DFT results

Formula & Symmetry & Functional & Electron mass in the lightest direction [mₑ] & Electron mass in the heaviest direction [mₑ] & Electrons' distance to the next band at their edge [eV] & Electrons' least distance to the next band, among the states near their edge [eV] & Distance from the electrons' edge to the other spin's [eV] & Hole mass in the lightest direction [mₑ] \\
\hline
PbZn$_{15}$Ge$_{16}$O$_{48}$ & R3 & DFT-r2SCAN & 0.35 & 0.38 & 2.23 & 1.94 & 0.00 & 4.96 \\
Ba3In2O5F2 & I4/mmm & DFT-r2SCAN & 0.28 & 1.03 & 1.26 & 1.16 & 0.00 & 0.55 \\